Computed values

With HSE06 + transition-state theory with r²SCAN prefactors, we obtain for oxygen vacancy in amorphous In–Zn–O (In:Zn = 1:5) (150-atom sample no. 2) (remark: a learned potential made the glass; not checked against measurements; a lower path may be missing) a log10 of the defect diffusivity in cm²/s, charge +2, 100 °C of -24.3, a log10 of the defect diffusivity in cm²/s, charge +2, 200 °C of -19.2, a log10 of the defect diffusivity in cm²/s, charge +2, 300 °C of -15.9 and a log10 of the defect diffusivity in cm²/s, charge +2, 400 °C of -13.6. Calculations on missing oxygen atom in amorphous In-Ga-Zn oxide with In, Ga and Zn in the atomic ratio 2:3:1 (174-atom sample no. 1) with HISS + transition-state theory with r²SCAN prefactors (remark: a learned potential made the glass; not checked against measurements) yield a log₁₀ D$_{eff}$ (cm² s⁻¹) at 100 °C, accounting for trapping in charge state 0, with the Fermi level at the conduction-band minimum of -27.7, a log₁₀ D$_{eff}$ (cm² s⁻¹) at 200 °C, accounting for trapping in charge state 0, with the Fermi level at the conduction-band minimum of -22.0, a log₁₀ D$_{eff}$ (cm² s⁻¹) at 300 °C, accounting for trapping in charge state 0, with the Fermi level at the conduction-band minimum of -18.2 and a log₁₀ D$_{eff}$ (cm² s⁻¹) at 400 °C, accounting for trapping in charge state 0, with the Fermi level at the conduction-band minimum of -15.6. With HSE06 (relaxed in HSE06) + transition-state theory with r²SCAN prefactors, we obtain for an O vacancy in amorphous Ga-Zn oxide (Ga:Zn = 5:1) (174-atom sample no. 3) (remark: a learned potential made the glass; not checked against measurements; corrected for the glass's own relaxation) a log10 of the defect diffusivity in cm²/s, charge +2, 100 °C of -22.1, a log10 of the defect diffusivity in cm²/s, charge +2, 200 °C of -17.7, a log10 of the defect diffusivity in cm²/s, charge +2, 300 °C of -14.9 and a log10 of the defect diffusivity in cm²/s, charge +2, 400 °C of -12.9. Calculations on missing oxygen atom in amorphous In-Ga-Zn oxide with In, Ga and Zn in the atomic ratio 2:1:3 (162-atom sample no. 4) with HISS + transition-state theory with r²SCAN prefactors (remark: a learned potential made the glass; not checked against measurements; corrected for the glass's own relaxation) yield a log10 of the defect diffusivity in cm²/s, charge +2, 100 °C of -26.5, a log10 of the defect diffusivity in cm²/s, charge +2, 200 °C of -21.2, a log10 of the defect diffusivity in cm²/s, charge +2, 300 °C of -17.8 and a log10 of the defect diffusivity in cm²/s, charge +2, 400 °C of -15.3. Calculations on an O vacancy in amorphous Ga-Zn oxide (Ga:Zn = 1:1) (mean over samples) with HSE06 + transition-state theory with r²SCAN prefactors (remark: a learned potential made the glass; not checked against measurements) yield a log₁₀ D$_{eff}$ (cm² s⁻¹) at 100 °C, accounting for trapping in charge state 0, with the Fermi level at the conduction-band minimum of -28.1, a log₁₀ D$_{eff}$ (cm² s⁻¹) at 200 °C, accounting for trapping in charge state 0, with the Fermi level at the conduction-band minimum of -22.2, a log₁₀ D$_{eff}$ (cm² s⁻¹) at 300 °C, accounting for trapping in charge state 0, with the Fermi level at the conduction-band minimum of -18.4 and a log₁₀ D$_{eff}$ (cm² s⁻¹) at 400 °C, accounting for trapping in charge state 0, with the Fermi level at the conduction-band minimum of -15.8. Calculations on missing oxygen atom in amorphous In-Ga-Zn oxide with In, Ga and Zn in the atomic ratio 3:1:1 (168-atom sample no. 5) with HISS + transition-state theory with r²SCAN prefactors (remark: a learned potential made the glass; not checked against measurements; corrected for the glass's own relaxation) yield a log10 of the defect diffusivity in cm²/s, charge +2, 100 °C of -15.8, a log10 of the defect diffusivity in cm²/s, charge +2, 200 °C of -12.7, a log10 of the defect diffusivity in cm²/s, charge +2, 300 °C of -10.8 and a log10 of the defect diffusivity in cm²/s, charge +2, 400 °C of -9.4. Calculations on O-site vacancy in the amorphous phase of InGaZnO$_4$ (168-atom sample no. 4) with r²SCAN + transition-state theory (remark: a learned potential made the glass; not checked against measurements) yield a log₁₀ D$_{eff}$ (cm² s⁻¹) at 100 °C, accounting for trapping in charge state 0, with the Fermi level at the conduction-band minimum of -20.6, a log₁₀ D$_{eff}$ (cm² s⁻¹) at 200 °C, accounting for trapping in charge state 0, with the Fermi level at the conduction-band minimum of -16.5, a log₁₀ D$_{eff}$ (cm² s⁻¹) at 300 °C, accounting for trapping in charge state 0, with the Fermi level at the conduction-band minimum of -13.8 and a log₁₀ D$_{eff}$ (cm² s⁻¹) at 400 °C, accounting for trapping in charge state 0, with the Fermi level at the conduction-band minimum of -12.0. With HISS + transition-state theory with r²SCAN prefactors, we obtain for H interstitial in amorphous In-Ga-Zn-O (In:Ga:Zn = 1:3:2) (168-atom sample no. 4) (remark: a learned potential made the glass; the activation energy is too high, to judge by measurements; the highest saddle's energy is only estimated) a log10 of the defect diffusivity in cm²/s, charge +1, 100 °C of -18.8, a log10 of the defect diffusivity in cm²/s, charge +1, 200 °C of -15.2, a log10 of the defect diffusivity in cm²/s, charge +1, 300 °C of -12.8 and a log10 of the defect diffusivity in cm²/s, charge +1, 400 °C of -11.1.